Within r2SCAN, the CdTe(110) surface (No. 216) (slab thickness 18.5 Å, 1×1 surface unit cell, geometry optimized, interplanar distance at the cut 2.32 Å, mixed Cd/Te termination on both faces, uppermost Te atom) is found to have an outward displacement from the bulk site of 0.21 Å, a lateral displacement from the bulk site of 0.15 Å, a Bader charge of -0.54 e and a shortest Te-Cd distance of 2.776 Å.

An In atom (bonded to 6 O; 2.03 Å from the defect) at an O vacancy (charge +2; the missing O was bonded to 3 In and 1 Ga; nearest metals In at 2.0 Å, In at 2.2 Å, Ga at 2.8 Å, In at 2.8 Å and In at 3.5 Å) in amorphous InGaZnO4 (cooled at 270 K/ps) was studied in LAK on r2SCAN geometries (remark: such values missed their lab check, which had only other elements; a learned potential made the glass; the structure isn't a minimum in HSE06; includes a lasting rearrangement of the glass), where its quadrupole coupling C_Q of ¹¹⁵In equals -136 MHz.

HexSH adsorbed on β-Si3N4(0001) with 6.0 F and 6.0 NH per nm² (adsorbed as the whole molecule, 0.67 per square nanometre) was studied in r2SCAN+rVV10 (remark: not checked against measurements), where its adsorption energy (negative if bound) equals -0.67 eV.

Within r2SCAN+rVV10, a full inhibitor layer of 1-hexyne (bound by BuCCH → C6H9* + ½ H2) on clean Mo(110) surface (1.54 nm² supercell, coverage of 5.9 molecules/nm²) is found to have a mean length of the C-Mo bonds to the surface of 2.21 Å, a mean Bader charge of a molecule's largest adsorbed fragment of -1.22 e and a change in the cell's dipole moment from the uninhibited surface (positive if its positive end points outward) of 1.05 e Å.

The reaction SiHCl* → Si* + HCl(g) (elimination from an adsorbed fragment; the group's Cl leaves with one of its own H atoms) bridging the two atoms of one dimer (Ge and Ge) on otherwise adsorbate-free Si(001)-(2×1) capped by one monolayer of Ge (2.36 nm² supercell) was studied in transition-state theory on HSE06-D3(BJ)//r2SCAN+rVV10 (remark: not checked against measurements; the products lie above the transition state), where its log10 of the rate constant of crossing the barrier in s⁻¹ (400 °C) equals -2.9, its log10 of the rate constant of crossing the barrier in s⁻¹ (600 °C) equals 0.8, its log10 of the rate constant of crossing the barrier in s⁻¹ (800 °C) equals 3.2 and its log10 of the rate constant of crossing the barrier in s⁻¹ (1000 °C) equals 4.8.

an added Ru atom in a-LaAlO3 (EF at midgap) was studied in r2SCAN+rVV10 on r2SCAN geometries (remark: not checked against measurements; a learned potential made the glass), where its most stable charge state equals 2 e.

A substrate-free layer, 0.44 nm thick, parallel to the (11-20) plane of TaN (No. 187) (3 ML thick) was studied in PBEsol on rescaled r2SCAN geometries (remark: this method missed its lab check on elements' work functions), where its work function equals 4.40 eV.

The reaction Si-C + H2O → Si-OH + H-C of one molecule with one Si-C bond in amorphous SiCN:H with a hydrogen content of 39 at.% (simulation cell Si36N22C28H54) (for one 1.89 Å bond chosen to give a low-energy product, with 1 H, 1 N and 2 C around the Si under attack and 1 H plus 3 Si around the leaving C, at 90°, 110° and 146° to the bond) was studied in rev-vdW-DF2 on r2SCAN+rVV10 geometries (remark: the same calculation in r2SCAN+rVV10 missed its lab check on reaction energies; the glass is a bond-switching model), where its reaction energy (from the free gas and the empty glass, negative if favourable) equals -1.97 eV.

InAs (F-43m) with Se on 6.25% of the As sites (1.1×10²¹ cm⁻³) (periodic array of neutral dopants, at the undoped r2SCAN+rVV10 lattice, no spin-orbit coupling) was studied in LAK on r2SCAN geometries (remark: not checked against measurements; the sampled k-points may miss some valleys), where its Fermi level above the conduction band edge (undoped host with as many electrons in jellium) equals 1.318 eV.

Within ωB97M(2)//PBE0-D3(BJ), the gas-phase reaction AlH2(iPr-amd) → AlH(CH3CH(CH3)NC(CH2)NCH(CH3)CH3) + H2 (iPr-amd: N,N'-diisopropylacetamidinate) (remark: not checked against measurements) is found to have a reaction enthalpy at 298 K of 161.0 kJ/mol.

Within r2SCAN+rVV10//rev-vdW-DF2, the loss of one Cl atom from adsorbed SiHCl to the Rh(111) surface, leaving SiH* and Cl* (remark: not checked against measurements; the slab's lower magnetic state isn't used) is found to have a reaction energy (each species adsorbed separately) of -0.61 eV.

an O vacancy with added F near the interface of amorphous HfO2 on amorphous InGa3Zn2O8 (0.7 Å into the amorphous InGa3Zn2O8 from interface 2) was studied in r2SCAN (remark: one site in one model; a lower structure may be missing; not checked against measurements), where its binding energy (positive if bound) relative to interstitial F 5.4 Å into the amorphous InGa3Zn2O8 (Fermi level at the VBM of amorphous InGa3Zn2O8) equals 0.34 eV, its binding energy (positive if bound) relative to interstitial F 5.4 Å into the amorphous InGa3Zn2O8 (Fermi level at mid-gap of amorphous InGa3Zn2O8) equals 1.78 eV and its binding energy (positive if bound) relative to interstitial F 5.4 Å into the amorphous InGa3Zn2O8 (Fermi level at the CBM of amorphous InGa3Zn2O8) equals 1.78 eV.

A Zn atom (bonded to 2 C, and to O of the surface) of intact adsorbed ZnMe2 on hydroxylated α-Al2O3(0001), with 15.3 bridging OH per nm² (coverage 0.73 per nm²) was studied in r2SCAN ΔSCF on r2SCAN+rVV10 geometries (remark: its lab check passed, but had no case like this; its calibration, in a metal, may not carry over), where its core-level Zn 2p3/2 binding energy (from the vacuum level of the adsorbate-free surface, calibrated to one measured line) equals 1026.23 eV.

Within ωB97M-V//r2SCAN+rVV10, acetic acid adsorbed on Si(110), with one H on each top Si atom (coverage 0.80 per nm², reacted: C2H5O2 (with H from the surface, on Si)) (remark: not checked against measurements; other products may be lower) is found to have a reactive adsorption energy from the gas (negative if exothermic) of -1.11 eV.

Within ωB97X-D3(BJ), gaseous CF3CO⁻ (singlet, anion of: trifluoroacetyl radical) is found to have a C-F bond length of 1.366 Å, a C-C distance of 1.630 Å and a C-O bond length of 1.227 Å.

Within r2SCAN, a Ga atom (bonded to 4 O; 2.39 Å from the defect) at interstitial H (charge -1; as H on metal; nearest metals Ga at 1.6 Å, Ga at 2.4 Å, Zn at 2.4 Å, Ga at 2.8 Å and Zn at 2.9 Å) in amorphous indium gallium zinc oxide with an atomic ratio of In:Ga:Zn = 1:3:2 (remark: such values missed their lab check; a learned potential made the glass; usually not the lowest form at this charge; includes a lasting rearrangement of the glass) is found to have a quadrupole coupling C_Q of ⁷¹Ga of 21.7 MHz and a field-gradient asymmetry η of 0.36.

the reaction 3 Mo(CO)6(g) + 1/3 Si3H8(g) → Mo3Si(s) + 18 CO(g) + 4/3 H2(g) was studied in r2SCAN+rVV10//rev-vdW-DF2 (remark: this method missed its lab check, putting depositions too far uphill), where its electronic reaction energy equals 14.17 eV, its reaction free energy with each gas at 1 bar (200 °C) equals 2.44 eV, its reaction free energy with each gas at 1 bar (300 °C) equals 0.21 eV and its reaction free energy with each gas at 1 bar (400 °C) equals -1.99 eV.

Within r2SCAN on r2SCAN+rVV10 geometries, C substituting for N at the 180° domain wall on (10-10) in wurtzite AlN (zigzag polarity inversion boundary (IDB*), +2% biaxial strain normal to [0001], defect charge -1 e, one defect for every 93 Å² of boundary) (remark: not checked against measurements; uncorrected for its images' field, which can attract the wall) is found to have a binding energy to the wall (positive if they attract) of 0.032 eV and a size of its energy difference between the two domains of 0.000 eV.

Within PBEsol, wurtzite Ga0.75Sc0.25N with Y on 2.08% of the cation sites (stress-free, one quasi-random Ga35Sc12YN48 cell) (remark: not checked against measurements) is found to have a longitudinal sound speed along c at open circuit of 7.05 km/s.

Within r2SCAN, dissolved Ge in TaSi2 (P6222) (rich limits set by the pure elements or spontaneous vacancies, ignoring other compounds) (remark: this method missed its lab check) is found to have an equilibrium activation energy of diffusion by Si vacancies, from its most stable site (Ta-rich) of 1.98 eV and an equilibrium activation energy of diffusion by Si vacancies, from its most stable site (Si-rich) of 2.66 eV.

Within PBE0-D3(BJ)//ωB97X-D3(BJ), the dissociative attachment of a free electron to C2H3F (gas phase, products C2H3⁻ and F) (parent molecule: fluoroethylene) (remark: not checked against measurements) is found to have a thermochemical threshold energy at 0 K of 4.72 eV.

the aqueous-phase hydrolysis of the In-O linkage by H3O⁺ in the InF2(H2O)-OIn(OH)2(H2O) cluster representing In2O3 (hydrolysis in 1 M etchant with 3 extra explicit solvent waters) was studied in ωB97M-V/SMD//B3LYP-D4 (remark: this method missed its lab check; the metal has fewer neighbors than in many solids, so may react far more easily than its film; the metal may hold too few waters; ωB97M-V's barriers on metals are below measured ones; forms with a further bridge, which can be much lower, were left out), where its Gibbs energy barrier at 25 °C (largest rise from the reactants or any minimum reached first) equals 53.3 kJ/mol and its log10 of the Eyring rate per bond in s⁻¹ (25 °C, 1 mol/L of etchant) equals 3.5.

Within r2SCAN, magnesium interstitial migration in α-quartz SiO2 (No. 154) (path: the lowest for long-range travel along one line, charge +2) (remark: not checked against measurements) is found to have a migration barrier of 0.11 eV, a migration volume (positive if pressure raises the barrier) of 0.8 Å³, a slope of the migration barrier with tensile biaxial strain in the (001) plane of 13 meV/%, a slope of the migration barrier with tensile strain under uniaxial stress along [100] (minimum over orientations) of -10 meV/% and a slope of the migration barrier with tensile strain under uniaxial stress along [100] (maximum over orientations) of 17 meV/%.

gaseous Hf(OMe)4(PH3)⁻ (doublet, anion of: tetramethoxo(phosphine)hafnium) was studied in ωB97X-D3(BJ) (remark: the ion is at best metastable), where its Hirshfeld charge on the Hf atom equals 0.62 e, its least positive Hirshfeld charge on one methoxo ligand equals -0.35 e, its most positive Hirshfeld charge on one methoxo ligand equals -0.34 e, its Hirshfeld charge on the phosphine ligand equals -0.23 e, its Hirshfeld spin population on the Hf atom equals 0.33 and its Hirshfeld spin population on each methoxo ligand equals 0.02.